- gas-phase dissociative electron attachment e⁻ + Ir(CO)(PMe3) → Ir(CO)⁻ + PMe3: CCSD(T)//ωB97X-D3(BJ) (remark: not checked against measurements; includes a large, rough spin-orbit shift) 0 K thermochemical threshold energy 0.90 eV
- reaction Co(tmeda)Cl* + Al(CH3)3Cl* → Co(tmeda)(CH3)Cl* + Al(CH3)2Cl* on Co(0001), tmeda: tetramethylethylenediamine: harmonic transition-state theory on r²SCAN+rVV10//rev-vdW-DF2 (remark: the same calculation in rev-vdW-DF2 missed its lab check on barriers; a pose with a barely broken bond is lower; a bond is so stretched that an adsorbate may be little more than its pieces; its magnetic state may differ from rev-vdW-DF2's; the barrier may be far too high, as the path may not begin at the reactant's lowest pose; the path's real top is probably higher; only an estimate, as no saddle converged; a reactant or product has no intact minimum) 200 °C forward rate constant per site at unit coverages, log10(k/s⁻¹) 1.2, 300 °C forward rate constant per site at unit coverages, log10(k/s⁻¹) 3.0, 400 °C forward rate constant per site at unit coverages, log10(k/s⁻¹) 4.2
- polar orthorhombic HfO2 (Pca2_1), Si substitutional on Hf paired with the O vacancy (Si_Hf–V_O), charge -3, spin 1/2, on the O site with 3 Hf at a mean 2.10 Å, about C1 symmetry, nucleus: Si with 2 O at 1.76 to 1.79 Å and 2 Hf at 2.59 to 2.83 Å, part of the defect and with the most spin: DD-PBE0 on HSE06 geometries (remark: the electron may be partly the host's own; the isotropic part lacks core polarization) ²⁹Si Fermi contact term -210 MHz, axial spin-dipolar term b of the ²⁹Si A-tensor (A∥ = a_iso + 2b) -25.6 MHz
- unmodified copper (110), ordered monolayer of the carboxylic acid C11H5F17O2 (R-COOH → RCOO* + ½ H2, R = 1H,1H,2H,2H-perfluorodecyl), areal density 3.19 nm⁻², 2-molecule supercell: r²SCAN+rVV10 on rev-vdW-DF2 geometries (remark: not checked against measurements; a thicker slab binds a little more weakly) ΔE_rxn per molecule (vs uncoated surface + gas, negative if favourable) -2.17 eV
- polar orthorhombic (Pca21) ZrO2 with Ta on 6.25% of the cation sites and N on 3.12% of the anion sites, stress-free, one quasi-random Zr30Ta2O62N2 cell, uniform polarization reversal with oxygen crossing the cation planes, through Pbcm: DFT-PBEsol (remark: the same calculation in r2SCAN+rVV10 missed its lab check; real films switch at far lower fields) intrinsic Ec from the steepest slope of the path (forward) 14.7 MV/cm, intrinsic coercive field from the maximum slope of the switching path, backward 14.5 MV/cm
- monoclinic ZrO2 (P2_1/c), Co substitutional on Zr (Co_Zr), charge +1, spin 2, about C1 symmetry, nucleus: Zr with 7 O at 2.04 to 2.28 Å, 3.15 Å from the atom with the most spin: DD-PBE0 on HSE06 geometries (remark: a lower, rearranged state exists; the ground state is unsure) spin density integrated over the atom's Voronoi cell 0.000 electrons
- WC (tungsten carbide) (P-6m2), Be substitutional on W (Be_W): DFT (r2SCAN) net Bader charge of beryllium 1.63 e, local magnetic moment on Be 0 Bohr magnetons, relaxation volume ΔV_rel -2.0 Å³, d_min(Be-C) 2.02 Å, d_min(Be-W) 2.50 Å
- dissociation of adsorbed Al(CH3)2BrCl into Al(CH3)2Cl* and Br* on Al-terminated ZrAl3(110) (D0₂₃ structure): harmonic transition-state theory on rev-vdW-DF2 (remark: this method missed its lab check on barriers; DFT didn't follow the whole path) log10(kf/s⁻¹) at 200 °C 8.1, log10(kf/s⁻¹) at 300 °C 8.9, log10(kf/s⁻¹) at 400 °C 9.5, log10 of the reverse reaction rate per site in s⁻¹ at unit coverages and 300 °C 5.1
- Si–N bond scission by NH4⁺/HF2⁻ in water for the Si(OH)F2-NHSiH3 cluster model of silicon nitride, 3 extra explicit H2O, [preassociated etchant] = 1 M, associative mechanism: ωB97M-V/SMD//B3LYP-D4 (remark: this method missed its lab check) electronic energy of the third intermediate (an adduct) with respect to the isolated reactants -99.8 kJ/mol, electronic energy of the fourth transition state relative to the separated reactants (Si-N breaks and H transfer) -70.5 kJ/mol, ΔE_elec of the product complex vs. separated reactants -122.5 kJ/mol
- Al2O3 on As-terminated In0.5Ga0.5As(001), Al atom (bonded to 2 O at 1.70 to 1.85 Å and 2 As at 2.43 to 2.52 Å; 2.1 Å from the defect's centre; 0.9 Å into the amorphous Al2O3 from the interface) at an O vacancy (charge 0; 1.0 Å into the amorphous Al2O3 from the interface) in a stack: PBEsol ΔSCF on HSE06 geometries (remark: atoms' shifts narrowly missed their lab check; one small model of the interface; the alloy is an ordered stand-in; includes a wider rearrangement of the stack; the frozen core made Al's shifts 12% off in test molecules) XPS binding-energy shift of Al 2p from the same atom's defect-free value -0.88 eV, Al 2p core-level shift in the initial-state approximation, with respect to the same atom in the absence of the defect -0.66 eV, contribution of final-state screening to the aluminum 2p XPS shift compared with the same atom without the defect -0.22 eV
- the reaction N2H4* → NH2NH* + H* on Ru(0001) precovered with 1.9 (MeCp) per nm², 1.59 nm² cell: harmonic transition-state theory on rev-vdW-DF2 (remark: this method missed its lab check on clean surfaces' barriers; any barrier to entering the layer is left out) log10 of the unblocked reaction probability per gas-surface encounter at 300 °C (no blocking by the layer) 0.0
- A-La2O3, Y substitutional on La paired with a Zr substitutional on La (Y_La–Zr_La), charge 0, spin 1/2, about Cs symmetry, nucleus: Y with 6 O at 2.25 to 2.41 Å, part of the defect, 3.95 Å from the atom with the most spin: r²SCAN on HSE06 geometries (remark: this charge is never the stable one) spin density integrated over the atom's Voronoi cell 0.004 electrons
- a-InGaZnO (In:Ga:Zn = 3:1:1), In atom (with a share of the trapped electrons; neighbours O at 2.15, 2.17 and 2.26 Å; nearest metal Zn at 2.52 Å; 2.68 Å from the defect) at interstitial H (charge -1; as a hydroxyl; nearest metals In at 2.4 Å, In at 2.7 Å, In at 2.7 Å, In at 3.0 Å and Ga at 3.2 Å): HSE06 ΔSCF on r²SCAN geometries (remark: not checked against measurements; a learned potential made the glass; the structure isn't a minimum in HSE06; it may ionize in a larger cell; metals trap two of the electrons, and in HSE06 such forms are almost never as stable as charge +1; without the cell's charged background, about 0.2 eV higher per unit of positive charge) In 3d BE shift vs. mean In BE of the defect-free film -0.40 eV
- TiN (titanium nitride) (Fm-3m), Sc diffusing by the vacancy mechanism, substitutional on the Ti site, paired with V_Ti: optB86b-vdW on r²SCAN geometries (remark: not checked against measurements) vacancy–solute binding energy, positive for attraction 0.02 eV
- diamond-cubic Ge (Fd-3m), interstitial Mn atom (Mn_i), at the measured lattice, charge +1, spin 2, about C3v symmetry, nucleus: Ge with 4 Ge at 2.45 to 2.53 Å and 1 Mn at 2.46 Å, 2.46 Å from the atom with the most spin: r²SCAN on HSE06 geometries (remark: the isotropic part lacks core polarization) ⁷³Ge Fermi contact hyperfine interaction 7.85 MHz, anisotropic ⁷³Ge hyperfine coupling constant b (A∥ = a + 2b) 1.01 MHz
- MoSi2 (molybdenum silicide) (I4/mmm), Si-rich by 0.2 at.%: PBEsol + transition-state theory with r²SCAN vibrations (remark: the same calculation in r2SCAN missed its lab check on diffusion in compounds; a lower path may exist; may not be converged with the cell's size) Ea of the formula-unit net-transport diffusivity (not tracer) at 300 °C, ⊥ c 4.19 eV, base-10 logarithm of the in-plane (basal) formula-unit diffusion coefficient for net, non-tracer transport, in cm²/s, at 100 °C -60.2, base-10 logarithm of the in-plane (basal) formula-unit diffusion coefficient for net, non-tracer transport, in cm²/s, at 300 °C -40.3, base-10 logarithm of the in-plane (basal) formula-unit diffusion coefficient for net, non-tracer transport, in cm²/s, at 400 °C -34.9
- single W atom adsorbed on the Ag(111) surface at a biaxial tensile strain of 3%: DFT-PBEsol (remark: the same calculation in r2SCAN+rVV10 missed its lab check on metal adatoms) ΔE_ads from the free atom (negative = exothermic) -2.765 eV
- freestanding 1LG, recoil ejection of C from the surface, C in the outermost position with 3 C–C bonds to the surface, given a kick 25° off the outward normal in a randomly chosen open azimuth, supercell area 3.91 nm², 0 K: r²SCAN molecular dynamics (remark: not checked against measurements) estimated outward kinetic energy of the ejected C atom after a recoil of 22.07 eV 1.79 eV, estimated outward kinetic energy of the ejected C atom after a recoil of 24.07 eV 4.00 eV
- unsupported (111) nanosheet comprising 6 cationic layers of orthorhombic Pca21-HfO2, polar axis c, 1 OH⁻ on the positive face and 1 H⁺ on the negative face, with 2 Y for Hf and 1 O vacancy per 45 Å² cell, dopants in the outermost cation layer at the negative face: r²SCAN on r²SCAN+rVV10 geometries (remark: not checked against measurements; includes a lasting rearrangement of the host; sensitive to the arrangement of H) doping-induced shift of the vacuum level at the positive polar face relative to that at the negative polar face 1.00 eV
- HfSiO4 (I41/amd), La on Hf's site, charge 0, spin 1/2, about C1 symmetry, nucleus: Hf with 8 O at 2.03 to 2.30 Å, 2.09 Å from the atom with the most spin: PBEsol on HSE06 geometries (remark: the defect's images may have set the spin's place; the isotropic part lacks core polarization) isotropic hyperfine coupling constant of ¹⁷⁷Hf -12.2 MHz, ¹⁷⁷Hf dipolar HFC A_dip (A∥ = A_iso + 2A_dip) -0.42 MHz
- β-Si3N4(0001) with NH2 at 6.0 × 10¹⁴ cm⁻² and NH at 6.0 × 10¹⁴ cm⁻², reaction N-H* + AlMe2Cl → N-AlMe2* + HCl (first ligand exchange), lateral cell size 1.50 nm²: transition-state theory on HSE06-D3(BJ)//r²SCAN+rVV10 (remark: r2SCAN+rVV10 missed its lab check on barriers; the products lie above the transition state; the saddle may be that of another motion) log10 of the first-order rate constant in s⁻¹ for barrier crossing from the adsorbed state at 100 °C -10.0, log10 of the first-order rate constant in s⁻¹ for barrier crossing from the adsorbed state at 200 °C -5.0, log10 of the first-order rate constant in s⁻¹ for barrier crossing from the adsorbed state at 300 °C -1.7, log10 of the first-order rate constant in s⁻¹ for barrier crossing from the adsorbed state at 400 °C 0.5
- fluorosilicate glass (SiOF) with 7% F (modelled as Si36F8O68), reaction Si-O + HBr → Si-Br + H-O of one molecule with one Si-O bond, at one 1.62 Å bond picked for a low transition state, with the attacked Si bonded to 1 F and 3 O, and the leaving O to 2 Si at an angle of 122° to the bond: r²SCAN on r²SCAN+rVV10 geometries (remark: the same calculation in r2SCAN+rVV10 missed its lab check on reaction energies; the glass is a bond-switching model; the attacked bond doesn't fully break) energy of reaction from the separated gas molecule and glass, negative when energetically favored 0.84 eV
- amorphous In-Ga-Zn oxide (In:Ga:Zn = 1:3:2), In atom (neighbours O at 2.07, 2.13, 2.16, 2.17 and 2.22 Å; nearest metal Ga at 2.97 Å; 5.39 Å from the defect) at an O vacancy with one H 3.9 Å away (charge 0; as H on metal; the missing O was bonded to 2 Ga and 1 Zn; the metals nearest to the vacant site are Zn at 1.4 Å, Ga at 1.9 Å, Ga at 2.3 Å, Zn at 3.1 Å and Zn at 3.7 Å): LAK on r²SCAN geometries (remark: a learned potential made the glass; this form is never the stable one in HSE06) s contribution to the local spin moment in the PAW sphere 0.001 electrons, p-orbital spin population in the atom's PAW sphere 0.001 electrons, d-orbital spin population in the atom's PAW sphere 0.001 electrons
- the gas-phase ligand exchange VCl4 + SiH2I2 → VCl3I + SiH2ClI: ωB97M-V//ωB97X-D3(BJ) (remark: not checked against measurements) enthalpy barrier at 298 K with respect to the free reactants on the doublet potential energy surface 96.3 kJ/mol
- a-InGaZnO (In:Ga:Zn = 2:3:1), O atom (bonded to 1 In, 1 Ga and 1 Zn; 2.99 Å from the defect) at an O vacancy (charge 0; the missing O was bonded to 1 In, 1 Ga and 1 Zn; nearest metals In at 1.8 Å, Ga at 2.0 Å, Zn at 2.2 Å, In at 3.3 Å and In at 3.5 Å): LAK on r²SCAN geometries (remark: such values missed their lab check; a learned potential made the glass; includes a lasting rearrangement of the glass) oxygen-17 quadrupolar coupling C_Q 3.92 MHz
- amorphous Ga-Zn-O with Ga:Zn = 1:2, Ga atom (neighbours O at 1.85, 1.86 and 1.93 Å; H at 1.54 Å; nearest metal Ga at 3.03 Å; 1.54 Å from the defect) at an O vacancy holding one H (charge -1; as H on metal; the missing O was bonded to 1 Ga and 3 Zn; nearest metals Zn at 1.8 Å, Zn at 1.9 Å, Zn at 1.9 Å, Ga at 2.3 Å and Zn at 3.2 Å): HSE06 on r²SCAN geometries (remark: such values missed their lab check; a learned potential made the glass; metals trap two of the electrons, and in HSE06 such forms are almost never as stable as charge +1) gallium-71 quadrupolar coupling C_Q -21.9 MHz, ηQ 0.87
- c-Si, substitutional B dopant paired with the Si self-interstitial (B_Si–Si_i), total magnetization (μB): 1 for q = 0, 0 for q = -1: DFT (r2SCAN) (remark: one charge is never the lowest (negative U); such values missed their lab check) structural relaxation energy of the q = 0 state from the atomic positions of the q = -1 state 0.22 eV, HR factor, q = 0, starting at the q = -1 geometry 10, effective phonon energy ħΩ in charge state 0, along the 0/-1 configuration coordinate 22 meV, structural relaxation energy of the q = -1 state from the atomic positions of the q = 0 state 0.18 eV, HR factor, q = -1, starting at the q = 0 geometry 9.0, effective phonon energy ħΩ in charge state -1, along the 0/-1 configuration coordinate 21 meV
- a-InGaZnO4, reaction Zn-O + HCl → Zn-Cl + H-O of one molecule with one Zn-O bond, one representative 2.01 Å bond forming angles of 107°, 118° and 127° at O, with 4 O ligands on the attacked Zn and 2 Zn and 2 In on the leaving O: PBE0-D3(BJ) on r²SCAN+rVV10 geometries (remark: a learned potential made the glass; the molecule falls apart with no barrier) theoretical HOMO–LUMO gap of the product cell at Γ 3.37 eV
- a-InGaZnO (In:Ga:Zn = 1:3:6), Zn atom (bonded to 4 O; 3.70 Å from the defect) at an O vacancy with one H 3.6 Å away (charge -1; as H on metal; the missing O was bonded to 4 Zn; the metals nearest to the vacant site are Zn at 1.6 Å, In at 1.6 Å, Zn at 1.9 Å, Zn at 3.3 Å and Zn at 3.5 Å): HSE06 on r²SCAN geometries (remark: such values missed their lab check; a learned potential made the glass; metals trap two of the electrons, and in HSE06 such forms are almost never as stable as charge +1) electric quadrupole interaction constant C_Q(⁶⁷Zn) 18.1 MHz
- reaction Rh(CO)* → Rh* + CO* on Si-terminated MnP-type RhSi(011) (axes b < a < c) precovered with 15.2 Si per nm², lateral cell area: 1.58 nm²: rev-vdW-DF2 (remark: this method puts whole depositions too far uphill; the surface itself rearranges) reaction energy with each species adsorbed separately 1.04 eV
- the reaction Ni(CH3CH(CH3)NC(CH3)NC(CH3)CH3)(iPr-amd)* → Ni(iPr-amd)* + CH3CH(CH3)NC(CH3)NC(CH3)CH3* on Al-terminated Ni2Al3(10-11), iPr-amd: N,N'-diisopropylacetamidinate: rev-vdW-DF2 (remark: this method missed its lab check; the saddle has no imaginary mode on a rigid slab) energy barrier for the surface reaction from the adsorbed initial state 0.47 eV
- isolated Ir adatom on a 1T-PtSe2 monolayer: HSE06//r²SCAN+rVV10 (remark: the same calculation in r2SCAN+rVV10 missed its lab check on barriers; the adatom is metastable, as it's lower once it enters or rearranges the surface; it may sink or react before it hops) hopping diffusion barrier E_hop along the lowest-barrier direction 1.017 eV